Calculated properties

rSCAN predicts that Sn2GeSeTe2 (#156) has a calculated widest gap near the Fermi level of 0.468 eV and a calculated gap between filled and empty levels of 0.468 eV.

PET-OMat-S (machine-learned potential) predicts that a neutral Te-on-Se antisite (next to 3 Bi and 3 Sb) in a sheet of Bi2Sb2Se3Te3 (supercell size: 20 atoms, reference: pure elements) has a defect formation energy of 0.35 eV.

r²SCAN predicts that neutral F in an interstitial position in Si4C3Ge (#115) (32 atoms per supercell) has a largest shift of a host atom of 1.416 Å.

LAK predicts that Co substituting for Cr in spinel Cr2CdS4 (25% Co doping) has a net spin moment of the cell of 9 μB and a largest spin moment on one atom of 3.003 μB.

GGA-PBEsol gives NiIr3 intermetallic (#221) (remark: doubtful: it includes the strain energy of another functional's geometry) an energy of mixing from Ir and Ni in the Fm-3m structure of 107.6 meV/atom.

rev-vdW-DF2 predicts that a 2D sheet of tungsten molybdenum vanadium sulfide WMoVS6 (#8) (1-layer) has a density of states within about 0.2 eV of the Fermi level of 0.448 states/eV per atom.

PW91 predicts that Y substituting for Hf in lithium hafnium oxide Li6Hf2O7 (#15) (site fraction 1/4) has a net spin moment of the cell of 0.938 μB and a largest spin moment on one atom of 0.146 μB.

GGA-PBEsol predicts that the sodium titanium oxide Na4TiO4 (#2) has a density of 2.679 g/cm³, a mean distance to the nearest neighbour of 2.052 Å, a lattice constant a of 5.740 Å, a lattice constant b of 5.754 Å, a lattice constant c of 8.681 Å and a mean distance from Ti to its 4 nearest neighbours of 1.830 Å.

optB86b-vdW gives a 2D sheet of NiPSe2S (remark: not the ground state) a work function of 5.17 eV.

GGA-PBEsol gives RhCo (P-6m2) a lowest optical phonon at the zone centre (negative if imaginary) of 160.8 cm⁻¹.

r2SCAN+D3(BJ)-ATM predicts that the (10-10) surface of MoN (P63/mmc) (4.9 Å film) has a density of states within about 0.2 eV of the Fermi level of 0.447 states/eV per atom.

MACE-MPA-0 (machine-learned potential) gives a neutral vacancy on the O sublattice (site 8 of 8) in zinc indium aluminum oxide Zn2InAl3O8 (#1) (supercell size: 28 atoms, reference: pure elements) a defect formation energy of 4.53 eV.

vdW-DF-cx predicts that a 2D sheet of La2TeI2 (#166) (1-layer) has a work function of 3.85 eV.

GGA-PBEsol gives a neutral vacancy on the O sublattice (site 1 of 4) in TlCu2LaBa2O7 (#25) (26 atoms per supercell) a density of states within about 0.4 eV of the Fermi level of 0.130 states/eV per atom.

GGA-PBEsol gives a (1 0 0)-oriented surface of barium niobium manganese arsenide BaNbMnAs2 (#119) (film thickness 4.0 Å) a surface energy of 1.20 J/m2.

GGA-PBEsol predicts that GaAl6BAs8 (#156) has a shear modulus (Hill average) of 39.24 GPa, a Young's modulus (Hill average) of 100.2 GPa, an elastic constant C11 of 128.0 GPa, an elastic constant C12 of 51.88 GPa, an elastic constant C13 of 37.63 GPa and an elastic constant C33 of 167.0 GPa.